DFT results

We ran WC on a (001)-oriented surface of PdAsS (P2_13) (t_film = 8.9 Å) and found that its vacuum work function is 5.2 eV.